DFT results

LaMn₂Li₃ (P6/mmm, hexagonal)
functional: PBE
magnetic moment per atom: 0.00 μ_B/atom

Ba₃PbSn₄O₁₂ (Pmm2, orthorhombic)
functional: PBE
m_e*: 0.34 m₀

ilmenite MnCoO₃
functional: r²SCAN
computed energy gap: 0.00 eV

InSe (R3m, rhombohedral), +0.75% equibiaxial strain in (0001)
functional: PBE+D3(BJ)
a-axis lattice constant: 4.057 angstrom
lattice constant c: 24.66 angstrom
mass per unit volume: 5.493 g/cm3
average nearest-neighbor distance ⟨d_NN⟩: 2.662 angstrom
d_min(Se–first shell): 2.662 angstrom
longest Se bond length in the first coordination shell: 2.663 angstrom
lab value: unstrained InSe (rhombohedral, R3m): density = 5.59 g/cm³; unstrained InSe (γ-3R, R3m): a = 4, c = 24.946 Å (single crystal)

Sn3SiGe4 (Cm), -2.25% uniaxial strain along [010], other dimensions held
functional: PBEsol
average nearest-neighbor distance ⟨d_NN⟩: 2.510 angstrom
d_min(Ge–first shell): 2.462 angstrom
longest Ge bond length in the first coordination shell: 2.637 angstrom

SmY₂O₄Cl (P4/mmm, tetragonal)
functional: SevenNet-0 (machine-learned potential)
minimum optical phonon frequency ω_min at the Γ point (imaginary modes negative): -77.94 cm^-1

1T-WS₂, under an applied pressure of 1 GPa
functional: PBEsol
density of states within about 0.2 eV of the Fermi energy: 0.374 states/eV per atom
Fermi velocity averaged over the Fermi surface: 4.511 10⁵ m/s

MoReSSe₃ (P3m1, trigonal)
functional: LDA
remark: doubtful: it includes the strain energy of another functional's geometry
ΔE_f: -0.50 eV atom⁻¹

Cs2BiSbO4 (C2)
functional: PBE+U
computed energy gap: 2.29 eV

K₂MnSe₂O₆ (R3̄m, rhombohedral)
functional: PBE+U
highest spin moment of any atom: 4.640 μ_B

gamma′-Ni₃Al (Pm3̄m, cubic), under an applied pressure of 8 GPa
functional: PBE
computed energy gap: 0.00 eV
lab value: Ni3Al (Cu3Au type, Pm-3m) at ambient pressure: band gap = 0 eV (a metal, no gap)

KZrPBr₂ (P6̄m2, hexagonal)
functional: PET-MAD-S 1.6 (machine-learned potential)
remark: without LO-TO splitting
highest optical phonon frequency at Γ: 331 cm^-1